DFT results

Th$_2$IrGe$_2$ in C2/m, monoclinic was studied in DFT-PBEsol, where its density ρ equals 12.04 g/cm3 and its DOS at the Fermi level equals 0.64 per eV per atom.
CaOs$_2$Si$_2$ in I4/mmm, tetragonal was studied in DFT-r2SCAN, where its E$_f$ equals -0.59 eV/atom.
Cs$_2$AgYCl$_6$ in Fm-3m, cubic was studied in DFT-PBEsol, where its density ρ equals 3.79 g/cm3.
Zr(SCN)$_2$S in C2/m, monoclinic was studied in r2SCAN+rVV10, where its ε$_s$ equals 11.6.
K2PtSn2 in Cmmm was studied in r2SCAN+rVV10, where its volume per atom equals 30.1 Å3/atom.
Within DFT-r2SCAN, NiGaGe in F-43m is found to have a photon-energy span of the hyperbolic band of 0.00 eV, a C* of 18, a perceptual lightness L* of 74, a color coordinate a* of -1, a b* value of -18 and a smallest eigenvalue of the plasma frequency tensor of 7.38 eV.
Within DFT-r2SCAN, FrUTaO6 in P21 (temperature: 300) is found to have a highest principal lattice thermal conductivity (LTC) at 300 K from an r2SCAN phonon BTE calculation of 1.48 W/m-K, an average lattice thermal conductivity κ$_L$ at 300 K without isotope scattering (Boltzmann transport equation, r2SCAN) of 1.44 W/m-K, a r2SCAN BTE 4ph share of heat-carrying phonon scattering at T = 300 K of 11 %, a r2SCAN BTE mean free path Λ$_{50}$ at 50% thermal conductivity accumulation at 300 K of 4.5 nm, a κ$_{lat}$ along the a axis at 300 K from the phonon Boltzmann equation in r2SCAN of 1.44 W/m-K and a phonon thermal conductivity along b at 300 K from r²SCAN Boltzmann transport calculations of 1.48 W/m-K.
KI$_3$Cl$_2$ in P2$_1$/m, monoclinic was studied in r2SCAN+rVV10, where its volume per atom equals 36.4 Å3/atom.